First-principles data

HSE gives a platinum atom occupying a palladium lattice site in trigonal ZrPd2O6 in No. 162 (substituted fraction x = 1/6) a calculated max. energy gap near E_F of 2.720 eV and a calculated HOMO-LUMO energy gap ΔE_HL of 2.720 eV. optB86b-vdW+U gives a niobium atom occupying a titanium lattice site (13-fold site) in trigonal Ti9In3O2 in No. 164 (substituted fraction x = 1/18) an average DOS within approximately ±0.4 eV of the Fermi level of 0.827 states/eV per atom. HSE predicts that orthorhombic K2RbAuBr2 in No. 44 has a ρ of 3.611 g/cm³, an average nearest-neighbour interatomic distance of 3.372 Å, a mean bond length at the Rb site for 6-fold coordination of 3.465 Å and a mean bond length at the K site for 6-fold coordination of 3.394 Å. vdW-DF gives the (100) surface of In2Al3P2As3 in C2 (13.6 Å film) an ionization energy of 4.57 eV. r²SCAN predicts that the (111) surface plane of cubic thorium(IV) sulfide in No. 225 (11.4-Å-thick slab) has an electron affinity of 3.54 eV. GGA-PBEsol predicts that tetragonal Mg2Y3Ag in No. 123 has a volume per atom of 25.2 Å3/atom. HSE06+D3(BJ) predicts that W3ReSe7Te in Pm has an average DOS within approximately ±0.4 eV of the Fermi level of 0.174 states/eV per atom. HSE gives rhombohedral Hf2ZrN2 in No. 160 an average DOS within approximately ±0.2 eV of the Fermi level of 0.419 states/eV per atom. GGA-PBEsol predicts that triclinic Pd2SiGe5P4 in No. 1 has an enthalpy of formation of -0.23 eV per atom. r²SCAN gives cubic HfZr3O in No. 221 a volume per atom of 18.7 Å3/atom. GGA-PBEsol predicts that an antimony atom occupying a polonium lattice site (next to 2 La and 4 Y) in cubic LaY3Po4 in No. 221 (substituted fraction x = 1/16) has an average DOS within approximately ±0.4 eV of the Fermi level of 0.694 states/eV per atom. HSE03 gives a sheet of rhombohedral SbAt3 in No. 148 (1-layer slab) a calculated band-gap energy of 2.08 eV. v2-sregTM predicts that the (101) surface plane of tetragonal Sr2Ag in No. 140 (7.9-Å-thick slab) has an average DOS within approximately ±0.2 eV of the Fermi level of 0.761 states/eV per atom. GGA-PBEsol gives LaPd3RhHg in R3m a volume per atom of 18.0 Å3/atom. MACE-MPA-0 (machine-learned potential) gives monoclinic Ca2Pd2Bi in No. 15 a B_0 of 49 GPa. r²SCAN gives the (11-20) surface plane of rhombohedral Ni2AuSn4 in No. 166 (4.2-Å-thick slab) an average nearest-neighbour interatomic distance of 2.562 Å, a film thickness (nucleus to nucleus) of 2.395 Å and a separation of the closest pair of atoms of 2.525 Å.